scandium rhodium silicide (ScRh3Si2) (space group P6/mmm, No. 191) by DFT-r2SCAN → computed band gap 0.00 eV
SmTiCo11 (space group Imm2) by DFT-r2SCAN → energy of formation -0.09 eV/atom
actinium oxide (Ac2O3) (space group P-3m1, No. 164) by DFT-r2SCAN → electronic permittivity by r2SCAN 4.19
hafnium iridium nitride (Hf3IrN) (space group Cmcm, No. 63), (023) slab by DFT-r2SCAN → surface energy 2.25 J/m2
Hf2NbC3 (space group P-3m1), (10-12) surface by DFT-r2SCAN → adsorption energy of H by r2SCAN -0.30 eV
magnesium aluminum chromium oxide (MgAlCrO4) (space group Imma, No. 74) by DFT-r2SCAN → shear modulus 93 GPa, Young's modulus 240 GPa
yttrium tantalum nitride (YTa3N6) (space group P21/m, No. 11) by DFT-r2SCAN → computed least direct gap 0.14 eV
Y-Ga compound YGa6 (space group P4/nbm, No. 125), (100) slab by DFT-r2SCAN → work function 4.08 eV
Ca3CoC4 (space group C2/m) by DFT-r2SCAN → volume 15.2 Å³/atom
Cd4SeS3 (space group Pmn21, No. 31) by r2SCAN+rVV10, without spin-orbit coupling, over all directions → mean electron mass 0.15 m_e
copper mercury indium telluride (CuHgInTe3) (space group C222, No. 21) by r2SCAN+rVV10 → shear modulus 18 GPa, Young's modulus 48 GPa
L21 ScAu2In by DFT-r2SCAN → shear modulus 27 GPa, Young's modulus 75 GPa